Computed values

When CoNb2Si3 (space group Cmmm, #65) is calculated with PBEsol, the density of states within about 0.2 eV of the Fermi level is 0.587 states/eV per atom.
We ran r²SCAN+rVV10 on TiHf2GeO8 (space group Cmmm, #65) and found that its hole mass (harmonic mean over directions) is 1.807 m_e.
When AlGaCo (space group P42/mmc, #131) (+3% [001] uniaxial strain) is calculated with LDA (VWN), the density of states within about 0.2 eV of the Fermi level is 0.536 states/eV per atom.
We ran SevenNet-0 (machine-learned potential) on Ni8Pt2Co (space group C2/m, #12) and found that its lowest optical phonon at the zone centre (negative if imaginary) is 87.29 cm⁻¹.
When NiW3Mo2 (space group Amm2, #38) (pressure: 8 GPa) is calculated with PBEsol, the density of states within about 0.2 eV of the Fermi level is 1.190 states/eV per atom.
When CV2 (space group P-3m1, #164) (+2.4% [0001] uniaxial strain, lateral dimensions fixed) is calculated with HISS, the density of states within about 0.2 eV of the Fermi level is 0.328 states/eV per atom, the mean Fermi velocity is 2.877 10⁵ m/s, the energy relative to the unstrained cell is 10.49 meV/atom and the uniaxial stress, positive in tension is 12.74 GPa.
When Hf6CuTeSe (space group P-6) is calculated with r²SCAN, the density is 12.52 g/cm³, the mean distance to the nearest neighbour is 2.739 Å, the lattice constant a is 7.450 Å, the lattice constant c is 3.701 Å and the mean distance from the Hf site to its first shell of neighbours is 3.069 Å.
We ran HSE06 on MoSnCu6S8 (space group F-43m, #216) (+5.4% shear, axes [110] and [001]) and found that its computed smallest direct gap is 1.738 eV, its hole mass (harmonic mean over directions) is 0.699 m_e, its energy relative to the unstrained cell is 5.687 meV/atom and its shear stress is 1.627 GPa.
We ran r²SCAN+SOC on Ta3TiC2Ge2 (space group P3m1) and found that its formation energy is -0.65 eV per atom.
We ran HISS on C12Cl8N4S2 (space group C2/m, #12) and found that its computed smallest direct gap is 1.545 eV.
We ran r²SCAN on Ti3AsO2 (space group P-3m1, #164) and found that its formation energy is -1.85 eV per atom.
When SnSc2MgO6 (space group R3, #146) is calculated with r²SCAN, the volume is 11.5 Å³ per atom.
When Cu2W3Ta (space group Cmmm, #65) (+3% [010] uniaxial strain) is calculated with optB88-vdW, the density of states within about 0.2 eV of the Fermi level is 0.718 states/eV per atom, the energy relative to the unstrained cell is 10.02 meV/atom and the uniaxial stress, positive in tension is 7.208 GPa.
We ran HSE06 on Ni2Fe2Re3 (space group Imm2, #44) (pressure: 15 GPa) and found that its density of states within about 0.2 eV of the Fermi level is 0.478 states/eV per atom, its spin polarisation near the Fermi level is -1.12 % and its largest spin moment on one atom is 3.028 μB.
When GaAg2BaSe4 (space group I-42m, #121) is calculated with r²SCAN, the volume is 26.1 Å³ per atom.
When AlTaGe (space group I4mm, #107) (fixed WAlGe cell) is calculated with SCAN, the density of states within about 0.2 eV of the Fermi level is 0.722 states/eV per atom and the mean Fermi velocity is 3.945 10⁵ m/s.
When Pt6Ag2Zn (space group Fmmm) (+2.4% biaxial strain in the (001) plane) is calculated with PBEsol, the volume is 15.3 Å³ per atom.
We ran SevenNet-l3i5 (machine-learned potential) on Fe4N3 (space group I4/mmm, #139) and found that its volume is 9.1 Å³ per atom.
We ran GAM on AlNi5Co (space group I4mm, #107) (fixed CoCu5Al cell) and found that its magnetic moment is 0.63 μB per atom.
We ran MACE-MPA-0 (machine-learned potential) on Cs2Te3 (space group Cmc21, #36) (-2% [100] uniaxial strain) (remark: doubtful: it relaxed to a cell whose proportions differ from the given one's by over 8%) and found that its volume is 49.2 Å³ per atom.
We ran HSE06 on Zr4Ta2SiC4 (space group C2/m) (at 2 GPa) and found that its volume is 14.3 Å³ per atom.
When GaPd5Zr (space group P4/mmm, #123) (-1% [001] uniaxial strain) is calculated with HISS, the computed band gap is 0.00 eV.
We ran LDA on NiCo2Fe (space group I-4m2, #119) (+1.6% equibiaxial strain in (001), other strain components zero) and found that its density of states within about 0.2 eV of the Fermi level is 0.922 states/eV per atom, its mean Fermi velocity is 2.959 10⁵ m/s, its spin polarisation near the Fermi level is -41.52 %, its largest spin moment on one atom is 2.519 μB, its magnetocrystalline anisotropy (positive for an easy axis) is 0.026 meV/atom and its magnetocrystalline anisotropy per volume (positive for an easy axis) is 0.396 MJ/m³.
We ran SevenNet-l3i5 (machine-learned potential) on TiTa (space group P4/nmm, #129) (+3% equibiaxial strain in (100), other strain components zero) and found that its energy relative to the unstrained cell is 26.68 meV/atom and its mean in-plane stress, positive in tension is 7.443 GPa.
We ran r²SCAN on AlGa2P3 (space group Cm, #8) (under biaxial strain of +1% in the (010) plane) and found that its volume is 20.6 Å³ per atom.
We ran r²SCAN on SrP6 (space group Fddd) and found that its volume is 21.0 Å³ per atom.
We ran MACE-MPA-0 (machine-learned potential) on Fe3CoPt2Ni2 (space group Pmmm) (-0.75% uniaxial strain along [100]) and found that its volume is 12.7 Å³ per atom.
When cubic TiS2 (space group Fd-3m) is calculated with MS2 (remark: doubtful: it includes the strain energy of another functional's geometry), the formation energy is -1.42 eV per atom. When TiS2 (P-3m1) is measured, the formation enthalpy is -400.8 kJ/mol, or -1.385 eV/atom (298.15 K).
When C2N2Se3 (space group Pnma, #62) (pressure: 2 GPa) is calculated with LDA, the electron effective mass is 0.59 electron masses.
When CoCd (space group P6/mmm) (spins up-up-down) is calculated with PBEsol+SOC, the largest spin moment on one atom is 0.819 μB, the largest orbital moment on one atom, in size is 0.077 μB and the energy relative to the parallel start is 147.2 meV per Co atom.
We ran r²SCAN on MoAsP (space group P2/c, #13) (fixed NbAsP cell) and found that its density of states within about 0.4 eV of the Fermi level is 0.416 states/eV per atom.
When Ir5Pd (space group P4/mmm) is calculated with GAM, the density of states within about 0.2 eV of the Fermi level is 1.208 states/eV per atom.